Calculated properties

compound & symmetry & case & method & result \\
\hline
In$_2$B$_2$AsBi$_3$ & C2, #5 & - & PBEsol & lowest q = 0 optical phonon frequency ν$_{opt}$ (minus sign if imaginary) 35.04 1/cm \\
kesterite-type Cu$_2$ZnSnS$_4$ & - & -4.5% uniaxial strain along [001] & PBEsol & lowest q = 0 optical phonon frequency ν$_{opt}$ (minus sign if imaginary) 72.78 1/cm \\
Al$_3$GaO$_6$ & Pc, #7 & +1% uniaxial strain along [010] & r²SCAN & lowest q = 0 optical phonon frequency ν$_{opt}$ (minus sign if imaginary) 168.9 1/cm; ⟨ε$_∞$⟩ 3.440; directionally averaged long-wavelength refractive index 1.855 \\
CaHgC$_4$N$_4$S$_4$ & I$\bar{4}$, #82 & - & PBEsol & lowest q = 0 optical phonon frequency ν$_{opt}$ (minus sign if imaginary) -42.24 1/cm; ⟨ε$_∞$⟩ 3.582; directionally averaged long-wavelength refractive index 1.893; double refraction (n$_e$ − n$_o$) -0.205 \\
PbSn & R$\bar{3}$m, #166 & -1% uniaxial strain along [1-100] & PBEsol & lowest q = 0 optical phonon frequency ν$_{opt}$ (minus sign if imaginary) 18.69 1/cm \\
Ti$_2$Co & I4/mcm, #140 & - & PET-OMat-S (machine-learned potential) & lowest q = 0 optical phonon frequency ν$_{opt}$ (minus sign if imaginary) 106.1 1/cm \\
CuGePS & R3m, #160 & - & SevenNet-0 (machine-learned potential) & lowest q = 0 optical phonon frequency ν$_{opt}$ (minus sign if imaginary) 60.76 1/cm \\
CsZn2BO3Cl2 & R32 & -0.5% biaxial strain in the (0001) plane & HSE06 & lowest q = 0 optical phonon frequency ν$_{opt}$ (minus sign if imaginary) 36.21 1/cm \\
ZrCu$_2$Ga$_2$ & I4/mmm, #139 & - & r²SCAN & lowest q = 0 optical phonon frequency ν$_{opt}$ (minus sign if imaginary) 88.82 1/cm \\
SnGe$_5$ & P3m1, #156 & at 4.5 GPa & r²SCAN & lowest q = 0 optical phonon frequency ν$_{opt}$ (minus sign if imaginary) 45.29 1/cm \\
W3Fe5 & P4/mmm & - & MACE-MPA-0 (machine-learned potential) & lowest q = 0 optical phonon frequency ν$_{opt}$ (minus sign if imaginary) 65.12 1/cm \\
K2YBiS4 & P2/m & +2.25% uniaxial strain along [100] & LDA & lowest q = 0 optical phonon frequency ν$_{opt}$ (minus sign if imaginary) 65.27 1/cm \\
BaBe$_2$PAs & I4mm, #107 & - & PBEsol & lowest q = 0 optical phonon frequency ν$_{opt}$ (minus sign if imaginary) 87.48 1/cm \\
Ag$_2$HgBr$_2$I$_2$ & P1, #1 & - & GFN1-xTB (tight binding) & lowest q = 0 optical phonon frequency ν$_{opt}$ (minus sign if imaginary) 37.67 1/cm \\
Rb$_3$YCl$_6$ & R$\bar{3}$, #148 & - & PBEsol & lowest q = 0 optical phonon frequency ν$_{opt}$ (minus sign if imaginary) 51.28 1/cm; ⟨ε$_∞$⟩ 2.500; directionally averaged long-wavelength refractive index 1.581; double refraction (n$_e$ − n$_o$) 0.011 \\
YPd$_2$Ge$_2$ & I4/mmm, #139 & -0.5% uniaxial strain along [100] & HSE06 & lowest q = 0 optical phonon frequency ν$_{opt}$ (minus sign if imaginary) 82.62 1/cm \\